Simulation summary

WSe2–MoSe2 alloy (15% MoSe2) doped with Nb to 10^20.5 cm⁻³, grown at 850 °C, anion share 0.6 and a hydrogen partial pressure of 10^−3 bar, with a post-growth anneal at 775 °C by our DFT code (r²SCAN) → log₁₀(p/cm⁻³) 20.50, log10 of the solubility limit in cm⁻³ 20.89, dopant supersaturation -0.222 eV
MoS2 grown at 700 °C (anion share 0.7) with Nb at a doping level of 10^19 cm⁻³ by VASP (PBEsol with hybrid band edges) → log₁₀(p/cm⁻³) 17.83, dopant supersaturation -0.471 eV
CuI grown at 350 °C (anion share 0.7) with Zn at a doping level of 10^16.5 cm⁻³ by HSE (33% exact exchange) defect energies in mass action → log₁₀(p/cm⁻³) 19.96
ZnTe, doped with 10^17.65 cm⁻³ Li, grown at 680 °C with anion share 1 by VASP (PBEsol) → log₁₀(p/cm⁻³) 18.75, acceptor energy level 0.0447 eV, log10 of the solubility limit in cm⁻³ 20.50, dopant supersaturation -0.748 eV
Al-doped 4H-SiC (N_Al = 10^17 cm⁻³, T_growth = 1400 °C, anion share = 0.7) by our DFT code (r²SCAN) → log₁₀(p/cm⁻³) 16.73, dopant supersaturation -1.51 eV
WSe2, doped with 10^20.25 cm⁻³ As, grown at 600 °C with anion share 0 by VASP (PBEsol with hybrid band edges) → log₁₀(p/cm⁻³) 19.17, acceptor energy level 0.189 eV, dopant supersaturation 0.571 eV
WS2 grown at 1000 °C (anion share 0.75) with Nb at a doping level of 10^20.6 cm⁻³ by VASP (PBEsol) → log₁₀(p/cm⁻³) 20.60, log10 of the solubility limit in cm⁻³ 20.84, dopant supersaturation -0.181 eV
B-doped diamond (C) grown at 1700 °C with a dopant concentration of 10^19.9 cm⁻³ by our DFT code (r²SCAN) → log₁₀(p/cm⁻³) 19.27, log10 of the solubility limit in cm⁻³ 20.28, dopant supersaturation -0.364 eV